First-principles data

Compound; Case; Theory; Remark; ⁷¹Ga quadrupolar coupling constant C_Q [MHz]
non-crystalline InGaZnO4 formed by cooling at 3 kelvin per picosecond; "Ga atom (bonded to 5 O; 2.01 Å from the defect) at an O vacancy (charge +2; the missing O was bonded to 2 In and 2 Ga; nearest metals Ga at 2.0 Å, Ga at 2.3 Å, In at 2.5 Å, In at 2.5 Å and Ga at 3.0 Å)"; HSE06 on r²SCAN geometries; "such values missed their lab check; a learned potential made the glass"; 13.2